[PBEsol] manganese lead oxide (MnPbO₃) [R3̄] (remark: without LO-TO splitting): top zone-centre optical mode = 664 cm^-1